First-principles data

* FeTa4Ge3 [No. 140]: r²SCAN site moments (Fe) 2.84 μB
* Mn2RbCs3Cl9 [No. 164]: r²SCAN+U+rVV10 site moments (Mn) 4.18 μB